Calculated properties

Compound	System	Functional	Remark	¹⁷O QCC (C_Q) [MHz]
a-InGaZnO4 at a low density of 5.53 g/cm³	O atom (bonded to 2 In and 1 Ga; 3.34 Å from the defect) at an O vacancy holding two H (charge +2; as one H on metal and a hydroxyl; the missing O was bonded to 1 In and 2 Ga; nearest metals Ga at 1.7 Å, In at 2.2 Å, Ga at 2.5 Å, Zn at 3.0 Å and Ga at 3.5 Å)	LAK on r2SCAN geometries	such values missed their lab check; a learned potential made the glass	4.07